Simulation summary

As dangling bond (backed by two Ga and one As) with Se in place of the As near the interface of Al2O3 on As-terminated GaAs(001), 1.2 Å inside GaAs from interface 2, where its bottom As-terminated (001) surface meets Al2O3 by HISS (remark: one site in one model; shallow levels aren't counted) → stable charge state at the VBM of GaAs 0.00 e, equilibrium charge state with E_F at the conduction band edge of GaAs -2 e
reaction Rh(Me-amd)(CO)2* → Rh(Me-amd)(CO)* + CO* on Rh(111) precovered with 10.2 H per nm², 1.57 nm² cell, Me-amd: N,N'-dimethylacetamidinate by rev-vdW-DF2 (remark: this method missed its lab check on clean surfaces' barriers; a ligand is bound by another atom than usual) → activation energy from the adsorbed reactant 0.11 eV
Pt (Fm-3m, no. 225), migration of the S interstitial by PBEsol + harmonic transition-state theory on rescaled r2SCAN geometries and vibrations (remark: not checked against measurements; run without spin, though r2SCAN would give the crystal moments; the small cell strains the interstitial, raising its energy; the small cell strains the saddle, raising its energy; most of the impurity would be trapped at vacancies, so a measured diffusivity would be lower) → log10 of the diffusion coefficient in m²/s at 100 °C -18.4, log10 of the diffusion coefficient in m²/s at 400 °C -13.1, log10 of the diffusion coefficient in m²/s at 800 °C -10.7, apparent activation energy of the diffusion coefficient at 400 °C 0.88 eV, common logarithm of the diffusion frequency factor D₀ in m²/s at 400 °C -6.5
polar Pca2₁ phase of HfO2 with 12.5 cat.% Gd and compensating vacancies on 3.12% of O sites, Hf28Gd4O62 SQS supercell, one configuration, matched to the polar phase's (111) plane at 0% biaxial strain, own lowest-energy orientation by r2SCAN+rVV10 → average Bader charge of Gd 2.21 e, average Bader charge of Hf 2.72 e, average Bader charge of O -1.37 e
polar Pca2₁ phase of ZrO2 with 12.5 cat.% Tb and compensating vacancies on 3.12% of O sites, fully relaxed Zr28Tb4O62 supercell, one special quasi-random structure by LDA (remark: not checked against measurements; a more distorted form of the stress-free polar phase is lower) → VRH bulk modulus 216 GPa, Hill-averaged shear modulus 87 GPa
monoclinic HfO2 (P21/c), Sc on Hf's site next to interstitial H, charge 0, atom: O with 1 H at 0.99 Å, 2 Hf at 2.16 to 2.24 Å and 1 Sc at 2.19 Å, 1.0 Å from the defect by HSE06 ΔSCF on r2SCAN geometries (remark: such values missed their lab check) → O 1s XPS chemical shift vs. the equivalent site in the defect-free crystal 1.95 eV, O 1s binding energy minus its site-averaged value in the defect-free lattice 1.69 eV
reaction MoHCp(CO)3* + H* → MoCp(CO)3* + H2* on Mo(110) precovered with 11.4 H per nm², cell cross-section 1.75 nm^2 by RPBE//rev-vdW-DF2 (remark: it may split as it lands; the barrier may be far too high, as the path may not begin at the reactant's lowest pose; only an estimate, as no saddle converged) → activation energy relative to the separately adsorbed reactants 0.74 eV
amorphous Ga-Zn oxide (Ga:Zn = 1:2), Ga atom (bonded to 4 O at 1.84 to 1.86 Å), defect-free, quenched sample 4 by r2SCAN with semicore states (remark: such values missed their lab check; a learned potential made the glass) → C_Q(⁷¹Ga) 11.3 MHz
Mo_6 cluster on the bare (0001) surface of hexagonal La2O3, non-reacted adsorption configuration by HSE06+D3(BJ)//r2SCAN+rVV10 (remark: the same calculation in r2SCAN+rVV10 missed its lab check; the flat form isn't level) → ΔE(upright or heaped − flat-lying) 0.15 eV
hydroxylated β-Ga2O3(010), with 5.8 terminal OH and 5.8 bridging OH per nm², surface O atom (bonded to H and Ga, and to Ti of the adsorbate; 0.4 Å below the adsorbate-free surface's top heavy atom; one of 2 alike) beside the adsorbed product of the step O-H* + Ti(OiPr)4 → O-Ti(OiPr)3* + iPrOH, coverage 0.73 per nm² by r2SCAN on r2SCAN+rVV10 geometries (remark: the product may have lower forms) → initial-state Bader charge of O (no core hole) -1.28 e, Q_Bader of O (final state, incl. core-hole charge) -0.99 e
TaN (P-6m2, no. 187), Bi incorporated on the N sublattice by optB86b-vdW on r2SCAN geometries (remark: not checked against measurements) → heat of solution of bismuth (references: bulk Bi, N2) 13.71 eV
hydroxylated wurtzite ZnO(0001), with 5.6 bridging OH per nm², reaction O-SnCl3* + H2O → O-SnCl2(OH)* + HCl (co-reactant's ligand exchange; following O-H* + SnCl4 → O-SnCl3* + HCl; the grafted Sn is bonded to one O and one OH of the surface), 1.08 nm² cell by rev-vdW-DF2//r2SCAN+rVV10 (remark: r2SCAN+rVV10 missed its lab check on barriers; a higher saddle may lie on the way; the barrier may be largely the molecule's release from another site; the polar slab has an unscreened field; the saddle may be that of another motion) → activation energy with respect to the adsorbed reactant 1.46 eV, E_TS relative to separated reactants 0.16 eV, reverse barrier relative to an intermediate state 0.13 eV, maximum uphill energy along the full pathway through desorption, from any state to any later one 1.89 eV
the reaction MoBr4* → MoBr3* + Br* on Si-terminated tetragonal MoSi2(112) precovered with 4.0 N(CH3)2 per nm², 1.24 nm² cell by harmonic transition-state theory on rev-vdW-DF2 (remark: this method missed its lab check on clean surfaces' barriers; an adsorbed state may be short-lived; the surface itself rearranges; the layer rearranges into a higher form than its reference, and a lower one may exist; the path may rise further; only an estimate, as no saddle converged; may be too fast, as any rise to the separated fragments isn't counted) → log10(k_1/s⁻¹), forward step, T = 200 °C 0.5, log10(k_1/s⁻¹), forward step, T = 300 °C 2.0, log10(k_1/s⁻¹), forward step, T = 400 °C 3.2
gas-phase protolysis Ru(C2H5)Cp(CO)2 + HBr → RuCpBr(CO)2 + C2H6 by ωB97X-D3(BJ) → reaction entropy ΔS_r (298 K, 1 bar) 7.8 J/(mol K), change in zero-point energy on reaction 10.1 kJ/mol
SiBr surface species on ScSi(010) with Sc and Si in the topmost layer (axis lengths c < a < b) by rev-vdW-DF2 (remark: an adsorbate has partly split; some starts fell apart, so it may be short-lived) → net Bader charge of the adsorbate -1.18 e, adsorption-induced work function shift Δφ for a surface area of 1.16 nm² per adsorbate 0.76 eV, highest adsorbate normal-mode frequency (harmonic approximation) 297 cm⁻¹
p(2×2)-O on Ru(0001) at a quarter monolayer in hcp hollows, band of the W-F stretch of F bonded to W (one mode per cell) at the reacting site after the step WF6 → WF5* + F*, supercell cross-section 1.0 nm² by GGA-PBEsol (remark: not checked against measurements; the product may have lower forms) → integrated IR absorption intensity per cell, polarised along the surface normal 23 km/mol
In-Ga-Zn oxide (amorphous, 1:3:2 metal atomic ratio), Ga atom (neighbours O at 1.82, 1.86 and 1.93 Å; H at 1.55 Å; nearest metal Ga at 3.20 Å; 1.55 Å from the defect) at an O vacancy with one H 3.9 Å away (charge -1; as H on metal; the missing O was bonded to 2 Ga and 1 Zn; the metals nearest to the vacant site are Zn at 1.2 Å, Ga at 1.8 Å, Ga at 2.2 Å, Zn at 3.1 Å and Zn at 3.6 Å) by LAK on r2SCAN geometries (remark: such values missed their lab check; a learned potential made the glass; metals trap two of the electrons, and in HSE06 such forms are almost never as stable as charge +1; includes a lasting rearrangement of the glass; the sign means little, as η is near 1) → C_Q(⁷¹Ga) -28.5 MHz, quadrupole asymmetry parameter η 0.90
Mn_3 cluster on uncovered β-Si3N4(0001), non-reacted adsorption configuration by r2SCAN+rVV10 (remark: this method missed its lab check; an atom lies within the surface; the surface is metastable, as it has a lower form) → ΔE(upright or heaped − flat-lying) 1.28 eV
shorted FeCAP made of (001)-oriented Pca21 Hf0.5Zr0.5O2 and (100)-oriented, oxygen-terminated IrO2 electrodes, 8 cation planes thick, ordered alloy, rutile IrO2 strained to fit the film, abrupt single-domain model, polarization counted from cubic fluorite, with 1/2 O removed and 1/2 F added for each outermost cation at its top interface, polarized toward the top interface by LDA on r2SCAN+rVV10 geometries (remark: not checked against measurements; an electrode reconstructed; the film became distorted at an interface) → E_z in the film (+z along the out-of-plane polarization) -9.1 MV/cm
the aqueous cleavage of the Si-C bond of Si(OH)3-CH3 (a cluster model of a low-k organosilicate) by water, 2 further explicit waters, in pure water, direct path with no adduct by DLPNO-CCSD(T)/CBS//B3LYP-D4 plus ωB97M-V/SMD solvation (remark: this method missed its lab check) → reactant-complex free energy at 25 °C, referenced to the free reactants 16.3 kJ/mol, transition-state Gibbs free energy relative to separated reactants, Si-O formation, Si-C cleavage and 3 H transfers at 25 °C 229.5 kJ/mol, Gibbs free energy change from the separated reactants to the product complex at 25 °C -75.2 kJ/mol
Pd2Si (P-62m, no. 189), Fe2P structure, under uniaxial tensile stress along [0001] by RPBE → true axial stress σ_t under 1% tensile strain 0.60 GPa, true axial stress σ_t under 2.5% tensile strain 1.57 GPa, true axial stress σ_t under 5% tensile strain 3.25 GPa, true axial stress σ_t under 7.5% tensile strain 4.88 GPa, true axial stress σ_t under 10% tensile strain 6.93 GPa
bare GaAs(110), band of the Ga-N stretch of N bonded to two C and Ga (mixed with the motion of the slab's own bonds; skeletal bend at N bonded to two C and Ga; the lower in wavenumber of 2 such; one mode per cell) at the reacting site after the step SiMe3(NMe2) → SiMe3* + NMe2*, supercell cross-section 1.4 nm² by r2SCAN+rVV10 (remark: the product may have lower forms) → harmonic wavenumber 329 cm⁻¹, harmonic wavenumber after deuteration (H → D) 291 cm⁻¹
amorphous In-Ga-Zn oxide (In:Ga:Zn = 2:1:1), Ga atom (bonded to 4 O; to 5 O without the defect; 2.24 Å from the defect) at an O vacancy (charge 0; the missing O was bonded to 1 In and 2 Ga; nearest metals In at 1.6 Å, Ga at 1.7 Å, Ga at 2.2 Å, Zn at 3.4 Å and Zn at 3.5 Å) by HSE06 on r2SCAN geometries (remark: such values missed their lab check; a learned potential made the glass) → C_Q(⁷¹Ga) 32.2 MHz
AlMo3 (Pm-3n, no. 223), Ga diffusion via vacancies, starting from an Ga_Mo–V_Mo pair, whose minimum-energy arrangement puts Ga on the Al sublattice by PBEsol on r2SCAN geometries (remark: not checked against measurements; an upper bound; activation energies built on it missed their lab check) → activation energy for migration in three dimensions 3.38 eV, E_saddle,max (solute hops) − E_min (solute–vacancy pair) 2.07 eV
alpha-Al2O3 (R-3c, no. 167), migration of the Ta interstitial, path: the lowest for long-range travel along one line, charge +2 by GGA-PBEsol (remark: a rival form or path lies close; the supercell may bias an open shell's anisotropy; not checked against measurements) → rate of change of the diffusion barrier with equibiaxial tensile strain in the (001) plane -49 meV/%, lowest (signed) strain coefficient of the migration energy among orientations, under uniaxial tension along [100] -50 meV/%, largest (most positive) strain coefficient of the migration energy among orientations, under uniaxial tension along [100] 18 meV/%
additional C atom in a-Ru37Ta37N26, in one cell, at the highest saddle of the easiest endless path, with nearby atoms Ru 1.85, Ru 1.87, Ta 2.30, Ta 2.50, Ta 2.51 Å away by r²SCAN (remark: a learned potential made the glass) → imaginary wavenumber of C with the host held fixed, lowest of its three modes 100 cm⁻¹, frozen-host C vibrational frequency ν_2 (second of three in ascending order) 393 cm⁻¹, highest of the three normal-mode frequencies of carbon in a rigid host 928 cm⁻¹
initially bare W(110), after adding 7.1 Cl per nm², one impact of a neutral 25 eV Ar atom, incident along the normal, aimed at a point 0.1 Å from the highest atom, which is Cl, on a line that passes 0.08 Å from Cl 1.9 Å above the top and 1.30 Å from W 0.1 Å below the top, slab at 0 K, depths below the host's highest atom, negative above it by r2SCAN molecular dynamics (remark: one trajectory, not a mean) → potential energy gained by the system at time 233.1 fs 9.12 eV, potential energy gained by the system at time 440.7 fs 8.80 eV
MgO (Fm-3m), vanadium (V, which isn't a vacancy) on Mg's site, charge 0, spin 3/2, about Oh symmetry, nucleus: V with 6 O at 2.14 Å, part of the defect and with the most spin by HSE (remark: transition-metal guests' couplings missed their lab check; the orbital term is left out, and may be large) → isotropic part of the ⁵¹V A tensor -131 MHz, b(⁵¹V) (A_∥ = a + 2b) 0.00 MHz
NbB2 (P6/mmm, no. 191), W diffusion via vacancies, substituting for Nb, as a complex with a vacant Nb site by PBEsol on r2SCAN geometries (remark: not checked against measurements; activation energies built on it missed their lab check) → activation energy for migration within the (001) plane 6.03 eV, E_m (3D), upper bound 8.67 eV, E_saddle,max (solute hops) − E_min (solute–vacancy pair) 5.78 eV
hydroxylated TiO2 (anatase) (001), 4.7 terminal OH/nm^2, reaction OH* + phenol → OPh* + H2O (surface group's replacement), periodic surface cell, 1.28 nm² by r2SCAN+rVV10 → d_Ti-O (new bond, final state) 1.86 Å
Al(C2H5)Cp adsorbed on Al/Ru-terminated RuAl(110) by rev-vdW-DF2 (remark: an adsorbate's ring lies on the surface, and has nearly left its metal; some starts fell apart, so it may be short-lived) → nearest surface Ru distance from adsorbate Al 2.52 Å, d_min(Al_ads-Al_surf) 2.61 Å, nearest surface Ru distance from adsorbate C 2.23 Å, nearest surface Al distance from adsorbate C 2.29 Å, max. Al-C bond length (adsorbate) 2.21 Å, d_max(C-C) within the adsorbate 1.53 Å
amorphous In-Ga oxide (In:Ga = 2:1), O atom (of a hydroxyl; neighbours In at 2.10 Å (which has 6 O), In at 2.12 Å (6 O); H at 0.982 Å; 0.98 Å from the defect) at interstitial H (charge +1; as a hydroxyl; nearest metals In at 2.5 Å, In at 2.5 Å, In at 2.6 Å, In at 2.9 Å and Ga at 3.0 Å), 1 eV broadening, energy scale calibrated to ZnO's measured peak by r2SCAN with half a core hole (remark: not checked against measurements; a learned potential made the glass) → cross section at the 1st of 4 maxima in the O K-edge NEXAFS spectrum 0.65 Mb, O K-edge XAS intensity at the top of peak 2 of 4 (as a cross section) 1.35 Mb, O K-edge XANES peak cross-section (peak 3 of 4) 1.10 Mb, O K-edge absorption cross section at the 4th of 4 peaks 0.45 Mb